Q: What does RPBE on r2SCAN geometries give for the oxygen recoil atom in HfO2 (192-atom monoclinic baddeleyite cell at 0 K, a < b < c setting, β = 99°, one event with 24.8 eV transferred to an atom bound to 4 Hf, knocked approximately 3° away from [010] and 48° away from a bonded neighbour, with the O atom 2.7 Å ahead lying 0.4 Å off the initial line of flight) (remark: not checked against measurements; may be off, as a trajectory didn't conserve energy well)?
A: The excess potential energy ΔE_pot over the pristine lattice at the trajectory's highest-energy snapshot is 18.04 eV.

Task: estimate the HSE06 on r2SCAN+rVV10 geometries result for scandium-doped wurtzite AlN (16.7% of cation sites) (Al40Sc8N48 SQS (one configuration), (0001) film strained biaxially by +3%, homogeneous +P to -P or reverse switching through the layered hexagonal structure).
Answer: calculated bandgap (at the transition state) 3.3 eV

Q: What does harmonic transition-state theory on r2SCAN+rVV10//rev-vdW-DF2 give for the reaction CF3* → CF2* + F* on Rh(111) (remark: the same calculation in rev-vdW-DF2 missed its lab check on barriers; the slab's lower magnetic state isn't used)?
A: The base-10 logarithm of the forward reaction rate constant in s⁻¹ at 200 °C is 9.3, the base-10 logarithm of the forward reaction rate constant in s⁻¹ at 300 °C is 9.9, the base-10 logarithm of the forward reaction rate constant in s⁻¹ at 400 °C is 10.3 and the log10 kb (s⁻¹ per site, unit coverages) at 300 °C is 7.6.

Task: estimate the scalar-relativistic r2SCAN result for an isolated neutral K–Cu atom pair (for the lowest state found, signed by the polarity of the copper end).
Answer: dipole at 0.5 Å internuclear separation -5.24 D, dipole at 0.6 Å internuclear separation -1.49 D, dipole at 0.7 Å internuclear separation -0.79 D, dipole at 0.8 Å internuclear separation -2.13 D, dipole at 0.9 Å internuclear separation -3.11 D and dipole at 1 Å internuclear separation -3.94 D

Task: estimate the harmonic transition-state theory on optB88-vdW//rev-vdW-DF2 result for the surface reaction AlH(CH3)2F(ads) + RhF5(ads) → Al(CH3)2F(ads) + RhHF5(ads) on Al/Rh-terminated RhAl(110) (remark: the same calculation in rev-vdW-DF2 missed its lab check on barriers; a pose with a barely broken bond is lower; only an estimate, as no saddle converged; further bonds break past the saddle).
Answer: common logarithm of the rate constant of the forward reaction in s⁻¹ per site, at 200 °C and unit coverages -5.6, common logarithm of the rate constant of the forward reaction in s⁻¹ per site, at 300 °C and unit coverages -2.8 and common logarithm of the rate constant of the forward reaction in s⁻¹ per site, at 400 °C and unit coverages -0.8

Task: estimate the LAK on r2SCAN geometries result for an O atom (bonded to 1 In, 1 Ga and 2 Zn; 2.64 Å from the defect) at an O vacancy (charge +2; the missing O was bonded to 3 In and 1 Ga; nearest metals In at 2.2 Å, Ga at 2.2 Å, In at 2.4 Å, In at 2.7 Å and Zn at 3.0 Å) in In-Ga-Zn oxide (amorphous, 4:1:1 metal atomic ratio) (remark: such values missed their lab check; a learned potential made the glass; includes a lasting rearrangement of the glass).
Answer: ¹⁷O quadrupole coupling C_Q (eQV_zz/h) 3.48 MHz

Q: What does LAK on r2SCAN geometries give for a Ga atom (bonded to 4 O; 3.65 Å from the defect) at an O vacancy holding one H (charge -1; as H on metal; the missing O was bonded to 2 In and 1 Ga; nearest metals In at 1.9 Å, In at 2.5 Å, Ga at 3.1 Å, Ga at 3.7 Å and Ga at 3.8 Å) in amorphous InGaZnO4 (a-InGaZnO4) (remark: such values missed their lab check; a learned potential made the glass; it may ionize in a larger cell; metals trap two of the electrons, and in HSE06 such forms are almost never as stable as charge +1)?
A: The ⁷¹Ga QCC (C_Q) is -14.6 MHz.

Q: What does HSE give for an Al atom (bonded to 3 O at 1.80 to 1.83 Å and 1 As at 2.41 Å; 1.3 Å into the amorphous Al2O3 from the interface) in a stack of Al2O3-covered, arsenic-terminated GaAs(001) (remark: one small model of the interface)?
A: The ground-state intrinsic atomic orbital (IAO) charge on the aluminum atom is 1.10 e.

Task: estimate the PBEsol on HSE06 geometries result for Os at the Si position (OsSi) in alpha-quartz SiO2 (P3221) (charge +1, spin 1/2, about C2 symmetry, nucleus: O with 1 Si at 1.67 Å and 1 Os at 1.83 Å, 1.83 Å from the atom with the most spin, mean of 2 alike).
Answer: isotropic ¹⁷O HFCC -4.96 MHz, ¹⁷O dipolar hyperfine coupling T (A∥ = a_iso + 2T) -17.3 MHz, ¹⁷O quadrupole coupling constant -6.15 MHz and Voronoi spin population of the atom 0.103 electrons

Task: estimate the PBEsol on r2SCAN geometries result for slip by [100] on (001) in W (Pm-3n) (between atomic planes 1.26 Å apart) (remark: not checked against measurements).
Answer: unstable stacking fault energy γ_usf with relaxation only normal to the slip plane 3581 mJ/m²

Task: estimate the HSE06 + Boltzmann transport with a constant mean free path result for Hf2Pd2In (P4/mbm) (r2SCAN lattice parameters and atomic positions) (remark: the same calculation in r2SCAN missed its lab check; so anisotropic that a polycrystal's value can lie far from the mean).
Answer: ordinary low-field Hall coefficient RH for B ∥ a at 295 K (negative for electrons) 0.754 ×10⁻¹⁰ m³/C, ordinary weak-field Hall coefficient at 295 K with the field along the c axis (negative for electron-like carriers) 7.16 ×10⁻¹⁰ m³/C and ordinary RH at 295 K (low-field limit, directional average, negative if electron-like) 2.89 ×10⁻¹⁰ m³/C

Q: What does B2GP-PLYP-D3(BJ)//ωB97X-D3(BJ) give for the electron-induced dipolar dissociation of gaseous HfCl3(NCO) into HfCl3⁺ and NCO⁻ (remark: not checked against measurements)?
A: The thermodynamic threshold energy at 0 K is 9.78 eV.

Q: What does r2SCAN+rVV10 with HSE06 band edges give for vanadium at the B position in hexagonal BN (remark: less sure for a partly filled d or f shell; an unsure finite-size correction; the host's gap may be too narrow; this method missed its lab check)?
A: The (+1/+2) double donor level above the valence band is 0.63 eV and the (+1/+2) double donor level below the conduction band is 4.88 eV.

Q: What does B3LYP-D4/C-PCM give for the second transition state in the aqueous cleavage of the Si-O bond of Si(C(CH3)3)(OH)2-OSiH3 (a cluster model of a low-k film or a silane's monolayer) by F⁻ (3 further explicit waters, etchant at 1 mol/L, associative path; at this point: Si-O breaks)?
A: The Si(central)–O(leaving) bond length is 2.272 Å and the imaginary-mode frequency νi (magnitude) is 168 cm-1.

Q: What does r²SCAN give for Ga on Al's site in wurtzite AlN (P63mc) (charge 0)?
A: The mean Bader charge on 3 N atoms at 1.9 Å from the defect centre is -2.21 e, the Bader atomic charge at a single N site (distance to defect centre: 2.0 Å) is -2.22 e, the mean Bader charge on 11 Al atoms at 3.1 Å from the defect centre is 2.41 e and the Bader atomic charge at a single N site (distance to defect centre: 3.1 Å) is -2.41 e.

Q: What does r²SCAN give for interstitial O in amorphous In-Ga-O with an In/Ga atomic ratio of 3/1 (Fermi energy at the conduction band edge, ½O2 reference, site relaxing to an O–O peroxide dimer in the 0 charge state, with Ga at 1.96 Å and In at 2.20 Å on one end, Ga at 1.88 Å and In at 2.56 Å on the other) (remark: a learned potential made the glass; not checked against measurements, and a related check on crystals missed; one site in one model)?
A: The formation energy in charge state 0 is 0.74 eV and the formation energy in charge state -2 is -0.35 eV.

Task: estimate the r2SCAN+rVV10 result for AlMe2Cl adsorbed on bare Si(111), with adatoms and rest atoms (2×2) (coverage 0.65 × 10¹⁴ cm⁻², molecular state) (remark: partly dissociated, with a bond stretched by over 18%; at best metastable, as a reacted form is lower in r2SCAN+rVV10).
Answer: distortion energy of the surface on adsorption 0.35 eV, adsorbate strain energy (distortion/interaction analysis) 1.69 eV, interaction energy of the deformed adsorbate and surface -3.57 eV and nonlocal dispersion component of E_ads -0.29 eV

Q: What does rev-vdW-DF2 give for an adlayer of atomic N on Ni/Si-terminated NiSi(111) (1.16 nm² cell) (remark: the surface itself rearranges; at best metastable in rev-vdW-DF2; lies above a mixture of thinner and denser layers in rev-vdW-DF2; may be far too high, as forms that rebuild the surface were set aside)?
A: The φ (coverage 13.0 nm⁻²) is 5.28 eV and the average QTAIM (Bader) charge per adsorbate at 13.0 nm⁻² is -2.04 e.

Task: estimate the PBEsol ΔSCF on r2SCAN+rVV10 geometries result for an O atom (in CH3O; bonded to C, and to 3 Mo of the surface) of reacted SiMe3(OMe) (split into C3H9Si (on O) and CH3O (on Mo)) on Mo(110) with one threefold-site O atom per two top-layer Mo atoms (2×1 periodicity) (adsorbate coverage of 0.89 per nm²) (remark: not checked against measurements; other products may be lower).
Answer: core-level O 1s binding-energy shift (relative to O bonded to C and Si in gaseous SiMe3(OMe), after adding the adsorbate-free surface's work function) -0.22 eV

Task: estimate the harmonic transition-state theory on RPBE//rev-vdW-DF2 result for the surface dissociation step AlH2I* + * → AlHI* + H* on Al/Sc-terminated Al3Sc(111).
Answer: base-10 logarithm of the forward reaction rate constant in s⁻¹ at 200 °C 13.0, base-10 logarithm of the forward reaction rate constant in s⁻¹ at 300 °C 13.1, base-10 logarithm of the forward reaction rate constant in s⁻¹ at 400 °C 13.0, log10 kb (s⁻¹ per site, unit coverages) at 300 °C 8.9 and log10 of the reactive sticking coefficient at 300 °C 0.0

Task: estimate the PBEsol ΔSCF on r2SCAN+rVV10 geometries result for an I atom (bonded to Si; accepting 2 H bonds from O; one of 2 alike) of intact adsorbed SiH2I2 on hydroxylated alpha-phase Al2O3 (0001) with 15.3 × 10¹⁴ bridging OH groups per cm² (adsorbate coverage of 0.73 per nm²) (remark: not checked against measurements).
Answer: I 3d5/2 BE shift (reference: I attached to Si in SiH2I2 vapor) -3.29 eV

Q: What does HSE06 on r2SCAN+rVV10 geometries give for a 4-layer stack of WSe2 in AbA CaC AcA CaC stacking (sites lettered from the bottom, anions in capitals) (remark: not checked against measurements)?
A: The absolute Γ-point VBM position (referenced to the vacuum above) is -5.255 eV, the layer-projected weight of the valence band maximum (VBM) on layer 1 from the bottom is 13 %, the layer-projected weight of the valence band maximum (VBM) on layer 2 from the bottom is 41 %, the layer-projected weight of the valence band maximum (VBM) on layer 3 from the bottom is 37 %, the layer-projected weight of the valence band maximum (VBM) on layer 4 from the bottom is 9 % and the CB edge position (0.53 of the way from the zone centre to K) vs. top vacuum level is -3.601 eV.

Task: estimate the HSE06 on r2SCAN geometries result for an extra copper atom in a bond-switched, ordinary-density glassy SiO2 model (Fermi energy at midgap) (remark: not checked against measurements; the glass is a bond-switching model).
Answer: q of the most stable charge state 1 e

Q: What does r²SCAN give for C on Si's site next to interstitial H in beta-Si3N4 (P63/m) (charge -3, C1 symmetry, local vibrational mode: the 3rd highest of 3 found about its light atoms, a bend or wag of H across its bond to C) (remark: further local modes may be missing)?
A: The vibrational frequency in the harmonic approximation is 1269 cm-1, the harmonic LVM frequency (defect carbon as ¹³C instead of ¹²C) is 1266 cm-1 and the harmonic LVM frequency for ¹⁵N instead of ¹⁴N at one nitrogen located 1.53 Å from the defect carbon is 1266 cm-1.